First-principles data

| formula | symmetry | case | method | remark | result |
|---|---|---|---|---|---|
| HfO2 | Pca21 | C on O's site next to F on O's site, charge +2, spin 1/2, on the O site with 3 Hf at a mean 2.10 Å and the O site with 3 Hf at a mean 2.10 Å, about C1 symmetry, nucleus: O with 4 Hf at 2.12 to 2.23 Å, 4.61 Å from the atom with the most spin | DD-PBE0 on HSE06 geometries | the electron may be partly the host's own | a_iso(¹⁷O) -7.14 MHz; A_dip(¹⁷O) (A∥ = A_iso + 2A_dip) -1.46 MHz; nuclear quadrupole coupling constant of ¹⁷O -1.55 MHz; atomic spin population (Voronoi partitioning) 0.009 electrons |
| corundum (Al₂O₃) | - | Si(Al)-N(O) complex, charge +1, spin 1/2, about C1 symmetry, nucleus: O with 4 Al at 1.85 to 2.03 Å, 2.72 Å from the atom with the most spin | DD-PBE0 on HSE06 geometries | - | a_iso(¹⁷O) -12.8 MHz; A_dip(¹⁷O) (A∥ = A_iso + 2A_dip) -6.18 MHz; nuclear quadrupole coupling constant of ¹⁷O 2.35 MHz; atomic spin population (Voronoi partitioning) 0.035 electrons |
| ordered Hf₀.₅Zr₀.₅O₂ | #7 | Si(Hf)-F(O) complex, polar orthorhombic phase, Hf and Zr in alternate (001) planes, charge 0, spin 1/2, on the O site with 2 Hf and 1 Zr at a mean 2.11 Å, about C1 symmetry, nucleus: O with 1 Si at 1.68 Å, 1 Hf at 2.17 Å and 1 Zr at 2.37 Å, 1.68 Å from the atom with the most spin | DD-PBE0 on HSE06 geometries | this charge is never the stable one | a_iso(¹⁷O) -77.6 MHz; A_dip(¹⁷O) (A∥ = A_iso + 2A_dip) -10.9 MHz; nuclear quadrupole coupling constant of ¹⁷O -3.77 MHz; atomic spin population (Voronoi partitioning) 0.070 electrons |
| monoclinic Ga₂O₃ | - | Hf(Ga)-Fe(Ga) complex, charge +1, spin 5/2, on the Ga site with 6 O at a mean 2.00 Å and the Ga site with 6 O at a mean 2.00 Å, about C1 symmetry, nucleus: O with 3 Ga at 1.87 to 2.10 Å and 1 Fe at 2.05 Å, 2.05 Å from the atom with the most spin | DFT-HSE06 | - | a_iso(¹⁷O) -9.94 MHz; A_dip(¹⁷O) (A∥ = A_iso + 2A_dip) -2.93 MHz; nuclear quadrupole coupling constant of ¹⁷O -2.57 MHz; asymmetry parameter η 0.33; atomic spin population (Voronoi partitioning) 0.089 electrons; s-projected spin magnetization within the atom's PAW sphere 0.006 electrons |
| tetragonal GeO₂ | - | N(O)-N(O) complex, charge -1, spin 1/2, about C1 symmetry, nucleus: O with 3 Ge at 1.87 to 1.93 Å, 2.68 Å from the atom with the most spin | DD-PBE0 on HSE06 geometries | - | a_iso(¹⁷O) -7.34 MHz; A_dip(¹⁷O) (A∥ = A_iso + 2A_dip) -3.43 MHz; nuclear quadrupole coupling constant of ¹⁷O 7.78 MHz; atomic spin population (Voronoi partitioning) 0.018 electrons |
| m-ZrO₂ | - | Ta(Zr)-N(O) complex, charge +1, spin 1/2, on the O site with 3 Zr at a mean 2.09 Å, about C1 symmetry, nucleus: O with 1 Ta at 2.20 Å and 3 Zr at 2.20 to 2.30 Å, 2.84 Å from the atom with the most spin | PBEsol on HSE06 geometries | this charge is never the stable one | a_iso(¹⁷O) -6.46 MHz; A_dip(¹⁷O) (A∥ = A_iso + 2A_dip) -4.36 MHz; nuclear quadrupole coupling constant of ¹⁷O -1.70 MHz; atomic spin population (Voronoi partitioning) 0.027 electrons |
| cubic Y2O3 | Ia-3 | Hf on Y's site next to interstitial O, charge 0, spin 1/2, on the Y site with 6 O at a mean 2.28 Å, about C1 symmetry, nucleus: O with 1 Hf at 2.11 Å, 1 O at 2.16 Å and 3 Y at 2.29 to 2.52 Å, part of the defect and with the most spin | r2SCAN on HSE06 geometries | this charge is never the stable one; in a test radical the isotropic part was over 25% off the all-electron value | a_iso(¹⁷O) -85.2 MHz; A_dip(¹⁷O) (A∥ = A_iso + 2A_dip) -90.0 MHz |
| rutile TiO2 | P42/mnm | Co on Ti's site, charge 0, spin 1/2, about C1 symmetry, nucleus: O with 2 Ti at 1.87 to 2.07 Å and 1 Co at 1.89 Å, 1.89 Å from the atom with the most spin | DFT-HSE06 | a lower, rearranged state exists | a_iso(¹⁷O) -1.10 MHz; A_dip(¹⁷O) (A∥ = A_iso + 2A_dip) 7.23 MHz; nuclear quadrupole coupling constant of ¹⁷O -5.84 MHz; asymmetry parameter η 0.41; atomic spin population (Voronoi partitioning) -0.019 electrons; atomic p spin population ρp (PAW sphere) -0.018 electrons |
| zircon-type HfSiO₄ | - | F(O)-Al(Si) complex, charge +1, spin 1/2, about C1 symmetry, nucleus: O with 1 Al at 1.79 Å and 2 Hf at 2.20 to 2.36 Å, with the most spin | PBEsol on HSE06 geometries | - | a_iso(¹⁷O) -16.0 MHz; A_dip(¹⁷O) (A∥ = A_iso + 2A_dip) -63.5 MHz; nuclear quadrupole coupling constant of ¹⁷O -5.92 MHz; atomic spin population (Voronoi partitioning) 0.437 electrons |
| α-quartz SiO₂ | - | Cuᵢ-S(O) complex, charge 0, spin 1/2, about C1 symmetry, nucleus: O with 2 Si at 1.64 Å and 1 Cu at 2.15 Å, 2.15 Å from the atom with the most spin | DD-PBE0 on HSE06 geometries | this charge is never the stable one | a_iso(¹⁷O) -7.93 MHz; A_dip(¹⁷O) (A∥ = A_iso + 2A_dip) -1.31 MHz; nuclear quadrupole coupling constant of ¹⁷O -4.94 MHz; atomic spin population (Voronoi partitioning) 0.011 electrons |